Calculated properties

- aminated m-HfO<sub>2</sub>(001) with 3.8 bridging NH<sub>2</sub> and 3.8 bridging OH per nm², etch step *Hf + *OH + HBr(g) → *Hf-Br + H2O(g) (HBr turning OH into H2O), simulation cell with a 1.06 nm² cross-section parallel to the surface: ωB97M-V//r2SCAN+rVV10 (remark: not checked against measurements; a lower path may exist; the surface is metastable, as it has a lower form) forward activation barrier starting from the adsorbed reactant 0.15 eV, transition-state energy relative to the separated reactants -0.08 eV